First-principles data

At the HSE06 level, Gd3YO6 (gadolinium yttrium oxide) (R-3, No. 148) shows a calculated minimum direct band gap of 5.52 eV, a D_calc of 7.01 g/cm^3 and a formation energy with respect to competing phases of 13 meV/atom. According to r2SCAN, the U-Fe-Ga compound UFeGa (Amm2, No. 38) has a lowest energy change on exchanging the positions of two dissimilar atoms of 0.60 eV. At the r2SCAN level, the Ir-Pt compound Ir2Pt (P-3m1, No. 164) shows a G-modulus of 164 GPa and a Young's modulus of 423 GPa. According to the study of a defect in HSE06 (with r2SCAN's lattice and size correction), an O_i center in BaSm5Al3Si9ON20 (P1, No. 1) (remark: 4f levels left out) has a defect acceptor ionization energy EA − EV calculated with HSE06 of 1.19 eV and a HSE06 trap depth of the deepest defect level, relative to the nearest band edge of 1.19 eV. According to r2SCAN, ZrVP (zirconium vanadium phosphide) (Pnma, No. 62) has a D_calc of 6.27 g/cm^3, a formation energy with respect to competing phases of -120 meV/atom, a crystal binding energy relative to isolated atoms of 5.80 eV/atom and a N(EF) of 0.44 per eV per atom. According to r2SCAN, a (103)-oriented BaCaMg2P2F2 surface (P4/nmm, No. 129) has a surface energy σ of 0.64 J m⁻². At the r2SCAN level, the (011) surface of CoNi3Si4 (Pm) (remark: on the first side of (011), N next to Si, H to Co and Ni) shows a dissociative chemisorption energy of NH3 with fragments on neighbouring sites at the r²SCAN level of -1.26 eV. At the r2SCAN+rVV10 level, La4PtSe3 (lanthanum platinum selenide) (R-3m, No. 166) shows an E_form of -1.98 eV/atom. According to r2SCAN, Nb3AsSe3 (P6_3/m, No. 176) has a bulk modulus B0 of 84 GPa. At the the study of adsorption in the RPA (on RPBE's orbitals and r2SCAN's structures) level, a (010) slab of MgZn3O4 (magnesium zinc oxide) (Cm, No. 8) (sites: 1) shows a H adsorption energy (RPA) of 0.86 eV. At the HSE06 level, Fe8HfSe15 (iron hafnium selenide) (P1, No. 1) shows a calculated minimum direct band gap of 0.64 eV. According to r2SCAN, the (110) surface of AcIr2Zn4 (P42/mnm) (remark: on (110), nearest to Ir) has a r2SCAN H2(g) dissociative chemisorption barrier of 0.057 eV. According to r2SCAN, Sr8Pd23PtO32 (strontium palladium platinum oxide) (I-4m2, No. 119) has a bulk modulus B0 of 174 GPa. According to r2SCAN+rVV10, a neutral Zn vacancy in BaZnO2 (P3121) has a total magnetic moment difference (cell with one vacancy minus perfect cell) of 0.00 μ_B. According to r2SCAN+rVV10, Sr3MgCd3 (C2/m) has an E_form of -0.27 eV/atom. At the r2SCAN level, a (100)-oriented Sc2GeSe4 surface (Fd-3m, No. 227) shows a surface energy σ of 0.46 J m⁻². According to r2SCAN+rVV10, a (201)-oriented Cd2Si2BiP3 surface (C2, No. 5) has a surface energy σ of 0.73 J m⁻². At the HSE06, as a correction to r2SCAN+rVV10 level, a (001)-oriented Ag2CdSiSe3S surface (Cm, No. 8) shows an IP (HSE06) of 5.39 eV and an E_vac − E_CBM (HSE06, most stable face) of 3.79 eV. At the r2SCAN level, PrMnGe (praseodymium manganese germanide) (P4/nmm, No. 129) (remark: 4f moments left out) shows a magnetic moment of 0.00 μB per atom. According to HSE06, Ti3SnO8 (titanium tin oxide) (Immm, No. 71) has an E_form of -2.78 eV/atom. According to HSE06, CuInSiS4 (I-4, No. 82) has an E_form of -0.69 eV/atom. According to r2SCAN, a Vac_O^{×} center in Magnéli phase V7O13 has a total magnetic moment difference (cell with one vacancy minus perfect cell) of 2 μ_B. At the r2SCAN+rVV10 level, SbTe2Se6 (P-1) shows an E_form of -0.02 eV/atom. According to r2SCAN, a (110) slab of Mo3Mn3B8 (molybdenum manganese boride) (Pmm2, No. 25) has a surface energy σ of 2.12 J m⁻². According to r2SCAN, a (101)-oriented V-phase Nb4Ni4Si7 surface (no spin) has a surface energy σ of 2.09 J m⁻². At the BEEF-vdW, on RPBE's structures level, the (0001) surface of AgGeAsSe (R3m) (remark: relaxed again to a volume 8% larger than its try's) shows an E_ads of HCOO (BEEF-vdW) of -0.49 eV. According to r2SCAN, harmonic, LaTa2O6 (lanthanum tantalum oxide) (C2/m, No. 12) has a r2SCAN frequency of the lowest optical mode at Γ (negative values denote imaginary frequencies) of 77 cm⁻¹, a largest vibrational wavenumber at the Brillouin-zone centre (r2SCAN, LO shift omitted) of 785 cm⁻¹, a r2SCAN frequency of the softest cell-doubling mode (imaginary shown as negative) of -256 cm⁻¹, a largest imaginary phonon frequency (r2SCAN, given as negative, 0 if none) of -256 cm⁻¹ and a highest lattice vibrational frequency from the r2SCAN meta-GGA of 790 cm⁻¹. At the HSE06 level, Sc3InO6 (scandium indium oxide) (R-3, No. 148) shows a calculated minimum direct band gap of 5.88 eV. According to HSE06, ScInS3 (scandium indium sulfide) (Cmc2_1, No. 36) has a calculated energy band gap of 2.79 eV. At the r2SCAN+rVV10 level, KFeP (potassium iron phosphide) (P4/nmm, No. 129) shows a D_calc of 3.40 g/cm^3, a formation energy with respect to competing phases of 8 meV/atom and a crystal binding energy relative to isolated atoms of 3.56 eV/atom. According to HSE06 with spin-orbit coupling where it matters, at 300 K, Ga5P3Te3 (Pmm2) has a hole density-of-states effective mass (HSE06) of 0.74 m_0. According to r2SCAN, a (01-16) slab of Nb-W-Mo compound Nb2W3Mo4 (P-3m1, No. 164) has a surface energy σ of 3.30 J m⁻².